SnC₉Si₆ (space group P3m1) | DFT (PBE) | ρ_calc: 3.781 g/cm^3 | average nearest-neighbor distance: 1.832 Å | a-axis lattice constant: 2.977 Å | unit-cell parameter c: 22.62 Å | ⟨d⟩ from the C site to its 4 NNs: 1.829 Å
NiFeRuSi₆ (space group Imm2) | DFT (PBEsol) | ρ_calc: 5.320 g/cm^3 | average nearest-neighbor distance: 2.312 Å | a-axis lattice constant: 3.800 Å | b: 5.766 Å | unit-cell parameter c: 10.94 Å | ⟨d⟩ from the Fe site to its 8 NNs: 2.325 Å
CoS (space group P4/nmm) | PBE+D3(BJ) | ρ_calc: 5.035 g/cm^3 | average nearest-neighbor distance: 2.166 Å | a-axis lattice constant: 3.579 Å | unit-cell parameter c: 4.686 Å | ⟨d⟩ from the Co site to its 4 NNs: 2.166 Å [lab value: CoS (P63/mmc): density 5.95 g/cm³]
cubic WMgSr₂O₆ | DFT (PBE) | ρ_calc: 6.251 g/cm^3 | average nearest-neighbor distance: 2.122 Å | a-axis lattice constant: 7.986 Å | ⟨d⟩ from the W site to its 6 NNs: 1.929 Å
WHfV2O8 (space group Cmmm) | DFT-LDA | ρ_calc: 7.744 g/cm^3 | average nearest-neighbor distance: 1.946 Å | a-axis lattice constant: 6.530 Å | b: 6.581 Å | unit-cell parameter c: 5.910 Å | ⟨d⟩ from the Hf site to its 6 NNs: 2.062 Å
LuYCe₂O₆ (space group P3m1) | DFT (PBEsol) | ρ_calc: 7.687 g/cm^3 | average nearest-neighbor distance: 2.271 Å | a-axis lattice constant: 3.697 Å | unit-cell parameter c: 11.68 Å | ⟨d⟩ from the Ce site to its 7 NNs: 2.420 Å
Sr₃SbCl₃ (space group Pm3̄m) | DFT (PBEsol) | ρ_calc: 3.406 g/cm^3 | average nearest-neighbor distance: 3.104 Å | a-axis lattice constant: 6.209 Å | ⟨d⟩ from the Sb site to its 6 NNs: 3.104 Å
VHfCSi (space group R3m) | DFT (PBEsol) | ρ_calc: 8.435 g/cm^3 | average nearest-neighbor distance: 2.230 Å | a-axis lattice constant: 3.079 Å | unit-cell parameter c: 19.38 Å | ⟨d⟩ from the V site to its 3 NNs: 2.051 Å